First-principles data

According to SG4, tetragonal Al5 Ir1 Ni2 Rh2(110) surface (P4/mmm) (4.2 Å thick layer) has a work function of 4.80 eV.

According to SOGGA, the (001) surface of AgF3 (Pnma) (8.4 Å film) has a work function of 8.53 eV.

At the MGGAC level, orthorhombic Co3 Ta1 Ti2(001) surface (Imma) (17.6 Å thick layer) shows a work function of 4.53 eV.

According to DFT (r2SCAN), trigonal C3 Nb1 Ti2(10-10) surface (P-3m1) (5.3 Å thick layer) has a work function of 3.92 eV.